crystal; space group; functional; result
rhombohedral Sr3AgPtO6; R-3c, rhombohedral; HSE; calculated Eg^dir 0.33 eV
AlAsO4; Cmcm; HSE; "calculated Eg^dir 5.09 eV; calculated band-gap energy (incl. SOC) 5.09 eV"
orthorhombic BaCaFeSe3; Cmcm, orthorhombic; r2SCAN+rVV10; calculated Eg^dir 0.81 eV
RbBaMnS4; P21/m; HSE; calculated Eg^dir 1.27 eV
monoclinic NaCe2TaO6; P2_1/c, monoclinic; HSE; calculated Eg^dir 3.53 eV
monoclinic FeHf(SO4)3; Cc, monoclinic; HSE; "calculated Eg^dir 3.86 eV; calculated band-gap energy (incl. SOC) 3.80 eV"
hexagonal Na2Ba6Ru2V2O17; P6_3/mmc, hexagonal; HSE; calculated Eg^dir 2.90 eV
LaInF6; Fm-3m; r²SCAN; calculated Eg^dir 7.01 eV